Simulation summary

Sr2In3GaO8 in R-3m
functional: r2SCAN
electron band mass: 0.30 m0